Calculated properties

Crystal  System  Method  Remark  C_Q (e²qQ/h) of ¹⁷O [MHz]  Quadrupole asymmetry parameter η
InGaZnO₄ with an amorphous structure  O atom (bonded to 2 In, 1 Ga and 1 Zn; 2.49 Å from the defect) at an O vacancy holding two H (charge +2; as one H on metal and a hydroxyl; the missing O was bonded to 2 In, 1 Ga and 1 Zn; nearest metals Ga at 2.0 Å, In at 2.2 Å, Zn at 2.5 Å, In at 2.5 Å and Zn at 3.2 Å)  r2SCAN meta-GGA  such values missed their lab check; a learned potential made the glass  -0.92  0.75